First-principles data

Calculations on NbCo6Sn3 (space group P63/m, #176) with a learned potential, on slabs that it relaxed and DFT didn't yield a ⟨γ⟩_Wulff (MLIP-relaxed slabs, not DFT-relaxed) of 1.37 J/m², a relative area of the predominant {hkl} family on the equilibrium crystal shape (ECS), from MLIP-optimized slabs without DFT reoptimization of 55 %, a flatness of the equilibrium crystal shape from slabs relaxed with a machine-learning potential rather than DFT of 1, an elongation of the Wulff construction from slabs optimized with a machine learning interatomic potential but not with DFT of 1.33 and a Wulff shape sphericity (MLIP-relaxed slabs, no DFT relaxation) of 0.93.

Calculations on a (10-14)-oriented calcite-type AlBO3 surface (space group R-3c, #167) with r²SCAN yield an E_vac − E_VBM of 7.83 eV.

Calculations on NaNb9C6S6 (space group P-31m, #162) with r²SCAN yield a rigidity modulus of 50 GPa and an E of 124 GPa.

Calculations on FeCr(PO4)2 (space group C2/m, #12) with r²SCAN+U yield a magnetic moment per atom of 0.00 μB/atom.

With r²SCAN+rVV10, we obtain for a (001)-oriented Cu2MgSnTe4 surface (space group I-42m, #121) an E_vac − E_VBM of 4.94 eV.

With r²SCAN+rVV10, we obtain for Cs12Br13 (space group P2/m, #10) a volume per atom of 41.0 Å³/atom.

Calculations on PbTi2O6 (space group P-31m, #162) with r²SCAN+rVV10 yield a compression modulus of 189 GPa.

Calculations on Pd4Cu3Hg8 (space group I4/mmm) with r²SCAN yield a magnetic moment per atom of 0.00 μB/atom.

With HSE06, we obtain for Ag20Ge10OS20 (space group P-1, #2) a theoretical E_g^SOC of 1.42 eV, a density of 5.09 g/cc and a signed distance to the hull of all other phases (positive above) of 14 meV/atom.

Calculations on Ca2MgPd13Si2 (space group P4mm, #99) with r²SCAN yield a theoretical bandgap of 0.00 eV.

With r²SCAN, we obtain for LaCuSb2 (space group I4/mmm, #139) a density of 7.36 g/cc, a signed distance to the hull of all other phases (positive above) of 9 meV/atom, a crystal binding energy relative to isolated atoms of 4.05 eV atom⁻¹ and a N(E_F) of 0.27 per eV per atom.

With RPBE, we obtain for a (10-10)-oriented Sc2CSe surface (space group P63/mmc, #194) (remark: on (10−10), N next to Sc, H to C and Sc) an activation barrier E_a for dissociating gaseous NH3 on the surface, calculated with the RPBE functional of 0.01 eV, an activation barrier E_a for NH3(ads) dissociation calculated with the RPBE functional of 0.75 eV and a NH3 dissociation TS energy (RPBE) of 0.01 eV.

Calculations on a (130)-oriented W3BeB3 surface (space group Cmcm, #63) with r²SCAN yield a surface energy per unit area of 2.61 J/m².

Calculations on AgSbSe2 (space group Pnma, #62) with r²SCAN+D4 yield a volume per atom of 26.6 Å³/atom.

Calculations on In2Se5 (space group C2, #5) with HSE06 yield a theoretical bandgap of 1.85 eV.

Calculations on CdZn4Be3Se8 (space group Cmm2) with r²SCAN yield a rigidity modulus of 34 GPa and an E of 87 GPa.